DFT results

indium gallium zinc oxide, primary O recoil, Ga/Zn-ordered layered cell with b shortest and c longest, coordinated by 3 In and 1 Zn, 182-atom cell, 0 K, kick tilted about 3° from [$\bar{1}$00], 30° off the closest bond direction, missing the In atom 1.9 Å downrange by 1.1 Å by r2SCAN molecular dynamics -> max. PKA displacement (E$_{PKA}$ = 11.9 eV) 1.74 angstrom, max. PKA displacement (E$_{PKA}$ = 14.3 eV) 2.93 angstrom
hafnium(IV) oxide, primary Hf recoil, baddeleyite-type monoclinic phase, a < b < c, β = 99°, 7 O neighbours, 192 atoms at 0 K, PKA launched ≈3° from [001], at 31° to the closest bond vector, impact parameter 1.1 Å to the O atom 1.8 Å along the path by r2SCAN molecular dynamics -> max. PKA displacement (E$_{PKA}$ = 35.7 eV) 3.62 angstrom, max. PKA displacement (E$_{PKA}$ = 39.1 eV) 3.80 angstrom, max. PKA displacement (E$_{PKA}$ = 42.8 eV) 4.08 angstrom
aluminium nitride (P6$_{3}$mc), primary Al recoil, WZ, PKA coordinated by 4 N, 192 atoms, 0 K, [-0.73 1 -0.27 -0.28] recoil, 43° to a PKA→bonded neighbor vector, impact parameter b = 1.0 Å for N 3.5 Å downrange by r2SCAN molecular dynamics -> max. PKA displacement (E$_{PKA}$ = 88.7 eV) 4.08 angstrom
disilicon dinitride oxide, primary N recoil, 200-atom sinoite supercell with a > b > c at 0 K, struck atom 3-fold coordinated by Si, momentum along [0.24 -0.08 -1], at 35° to the direction of a bonded atom, initial line of flight passing 1.0 Å from the Si atom 1.4 Å ahead by r2SCAN molecular dynamics -> max. PKA displacement (E$_{PKA}$ = 24.8 eV) 4.46 angstrom
SiC (P63mc), recoiling C atom, 4H polytype, on one of the polytype's inequivalent sites, bonded to 4 Si, 192-atom cell at 0 K, kicked about 3° off [000-1], 3° from pointing at a bonded neighbour, on a line that passes 0.1 Å from the Si atom 1.9 Å ahead by r2SCAN molecular dynamics -> max. PKA displacement (E$_{PKA}$ = 97.2 eV) 3.73 angstrom, max. PKA displacement (E$_{PKA}$ = 106 eV) 5.13 angstrom